At the DFT-HSE06 level, a Ge-on-Zn substitution in cubic ZnTe (neutral charge state) (remark: from a small supercell, whose images affect the defect strongly) shows a Ge–Te distance to the 4 nearest Te neighbors of 2.85 Å and a Ge–Te bond-stretching force constant (4 nearest Te neighbours) of 3.6 eV/Å².